Ag (Fm-3m), dissolved W
functional: optB86b-vdW on r²SCAN geometries
remark: the same calculation in r2SCAN missed its lab check on differences between solutes
equilibrium activation energy for diffusion by the vacancy mechanism, relative to its most stable site: 2.21 eV

Ti (P6_3/mmc, no. 194), Ir impurity
functional: PBEsol on r²SCAN geometries
remark: the same calculation in r2SCAN missed its lab check on differences between solutes; this route is in doubt
equilibrium activation energy for diffusion by the vacancy mechanism, relative to its most stable site: 2.85 eV

W (Pm-3n, no. 223), La impurity
functional: optB86b-vdW on r²SCAN geometries
remark: the same calculation in r2SCAN missed its lab check on differences between solutes
equilibrium activation energy for diffusion by the vacancy mechanism, relative to its most stable site: 5.04 eV

Nb (Im-3m, no. 229), Rh impurity
functional: RPBE on r²SCAN geometries
remark: the same calculation in r2SCAN missed its lab check on differences between solutes
equilibrium activation energy for diffusion by the vacancy mechanism, relative to its most stable site: 3.84 eV

Au (Fm-3m, no. 225), Rh impurity
functional: RPBE on r²SCAN geometries
remark: the same calculation in r2SCAN missed its lab check on differences between solutes
equilibrium activation energy for diffusion by the vacancy mechanism, relative to its most stable site: 1.57 eV